Simulation summary

## otherwise clean Si(001)-(2×1) with a Ge top layer, reaction SiH2* → Si* + H2(g) (elimination from an adsorbed fragment; the group's H leaves with one of its own H atoms) bridging neighbouring atoms of two dimers in one row (Ge and Ge), 2.36 nm² surface cell
r2SCAN+rVV10 results
remark: the reference surface relaxed to a lower form
d(H–H) at the TS (bond formed): 1.08 angstrom
transition-state interatomic distance of the Si–H bond broken in the reaction, smaller of two values: 1.59 angstrom
TS bond length of the longer of the two Si–H bonds that are cleaved: 1.64 angstrom
lower limit of the transition-state imaginary frequency: 1018 cm^-1

## methylated amorphous SiO2 with 2.8 × 10¹⁴ Si-CH3/cm² and 1.4 × 10¹⁴ OH/cm² (SiOCH model), reaction O-H* + AlH3(NMe3) → O-AlH2(NMe3)* + H2 (AlH3(NMe3) = trihydrido(trimethylamine)aluminium), 1.45 nm² supercell
r2SCAN+rVV10 results
remark: one patch of a glass that a learned potential made; the slab may have a lower form
H-H separation at the saddle point (bond formed in the reaction): 1.09 angstrom
dTS(Al–O) of the bond formed in the reaction: 2.02 angstrom
dTS(O–H) of the bond cleaved in the reaction: 1.17 angstrom
dTS(Al–H) of the bond cleaved in the reaction: 1.77 angstrom
TS imaginary frequency (lower bound): 860 cm^-1
ZPE correction to the transition-state energy, relative to the separated reactants: -0.03 eV